Simulation summary

- bare NiAl(110), MoO2Cl2 adsorbed on a full inhibitor layer of aniline (bound by aniline → C6H6N* + ½ H2; 4.3 per nm²), less one molecule per cell,, 0.92 nm² cell: r²SCAN+rVV10 shortest molybdenum–nickel distance, from the molecule to the surface 2.51 angstrom, shortest oxygen–aluminum distance, from the molecule to the surface 1.82 angstrom, vertical distance of the precursor's Mo above the undisturbed layer's highest heavy atom -3.3 angstrom, Bader charge of the adsorbate -2.19 e